Benchmark for Np (P4/nmm)

### Lattice constant a
| source | value | notes |
|---|---|---|
| experiment | 4.9 Å | β (Ad), form stable at 278-540 C |
| r2SCAN | 4.57 Å | calculated |
| PBEsol | 4.558 Å | calculated |